First-principles data

When Co_Pd (6-fold site) in Pd2Ge3 in Pnma (6.25% Co doping) is calculated with DFT (PBEsol), the average DOS within approximately ±0.4 eV of the Fermi level is 0.277 states/eV per atom.
When CeNi2P2 in I4/mmm is calculated with DFT (PBEsol), the V/N is 14.1 Å^3/atom.
When P_O (3-fold site) in fergusonite lutetium orthoniobate (site fraction 1/16) is calculated with DFT (PBEsol), the total spin magnetic moment of the cell is 1 Bohr magnetons and the maximum atom-resolved spin moment is 0.342 Bohr magnetons.
We ran r²SCAN+SOC on the Ti2Ag(101) surface in I4/mmm (film 14.1 angstroms in thickness) and found that its average DOS within approximately ±0.2 eV of the Fermi level is 0.853 states/eV per atom.
When Ag_Mg (site 1 of 3) in K2Mg3SiP4 in C2 (site fraction 1/9) is calculated with DFT (PBEsol), the substitution energy is 1.88 eV.
When Na2AgCl3 in Fmmm is calculated with DFT (PBEsol), the bulk modulus B0 is 34 GPa.
We ran DFT (r2SCAN) on Se substituting for S in a sheet of NbS2H (1 in 18) (remark: doubtful) and found that its ionization potential (IP) is 6.93 eV.
We ran PBEsol+U+SOC on a sheet of CrPO5 in P4/n (2 layers) and found that its maximum atom-resolved spin moment is 1.186 Bohr magnetons and its magnitude of the largest atomic orbital magnetic moment is 0.030 Bohr magnetons.
When Sc_La (3-fold site) in LaB2C in R-3m (site fraction 1/6) is calculated with DFT (r2SCAN), the substitution energy is 0.21 eV.
We ran hybrid DFT (HSE06) on neutral V_In in Zr6RuIn in R-3 (32-atom cell, μi = μi(pure element)) (remark: doubtful: it includes the strain energy of another functional's geometry) and found that its defect formation energy is 3.65 eV.
When Ag_Hg in beta-mercury(II) sulfide in F-43m (site fraction 1/27) is calculated with PBE0 (remark: doubtful: the run may have ended in a false, metastable or unconverged electronic or spin state), the total spin magnetic moment of the cell is 3 Bohr magnetons and the maximum atom-resolved spin moment is 0.142 Bohr magnetons.
When neutral Zr_Ni in Zr2NiS4 in Cm (35-atom cell, μi = μi(pure element)) is calculated with r²SCAN+rVV10, the defect formation energy is 0.11 eV.
We ran DFT (r2SCAN) on the CdIn4As4Se(11-20) surface in R3m (film 8.6 angstroms in thickness) and found that its ionization potential (IP) is 5.26 eV.
When neutral V_Si (site 1 of 5) in SiSn in Imm2 (supercell size: 30 atoms, chemical potential limit: Sn-rich) is calculated with hybrid DFT (HSE06) (remark: doubtful: it includes the strain energy of another functional's geometry), the defect formation energy is 2.70 eV.
We ran DFT (PBEsol) on W3PN2 in P-62c and found that its heat of formation is -0.09 eV/atom.
When the Mg3Zn2(100) surface in Immm (film 6.6 angstroms in thickness) is calculated with DFT (PBEsol) (remark: doubtful), the average DOS within approximately ±0.2 eV of the Fermi level is 0.449 states/eV per atom.
When neutral Se_Te (next to 1 Ga and 2 In) in InGa7Te2Se6 in P1 (calculated in a cell of 32 atoms) is calculated with DFT-LDA, the calculated HOMO-LUMO gap is 0.109 eV.
We ran hybrid DFT (HSE06) on a neutral In-on-Rh antisite in Zr2Rh2In in P4/mbm (30-atom cell, from the pure elements) (remark: doubtful: it includes the strain energy of another functional's geometry) and found that its defect formation energy is 1.53 eV.
We ran DFT-LDA on neutral V_Sb in YPb2SbO6 in C2/m (40-atom cell, μi = μi(pure element)) (remark: doubtful: it includes the strain energy of another functional's geometry) and found that its defect formation energy is 10.70 eV.
When Zr3ON in R3c is calculated with SCAN, the average DOS within approximately ±0.4 eV of the Fermi level is 0.414 states/eV per atom.
When the (001) surface of WIr2Al8 in Immm (11.0 Å film) is calculated with DFT (PBEsol), the calculated band gap Eg is 0.00 eV.
We ran DFT (r2SCAN) on Ti4H3F5 in P-43m (remark: doubtful: it includes the strain energy of another functional's geometry) and found that its mixing energy relative to TiH2 and TiF2 in the Fm-3m structure is 437.3 meV/atom.
When the AuAgIn(100) surface in P4/nmm (film 8.9 angstroms in thickness) is calculated with hybrid DFT (HSE06) (remark: doubtful), the average DOS within approximately ±0.2 eV of the Fermi level is 0.252 states/eV per atom.
We ran DFT (r2SCAN) on C_N (site 2 of 3) in tricalcium dinitride in C2/m (site fraction 1/12) (remark: doubtful: two programs disagree under PBEsol) and found that its maximum atom-resolved spin moment is 0.655 Bohr magnetons.